Computed values

InAl3Bi4 in P3m1
functional: r2SCAN meta-GGA
volume per atom: 34 Å^3/atom

cubic LaYGaIn in F-43m
functional: r2SCAN meta-GGA
volume per atom: 27 Å^3/atom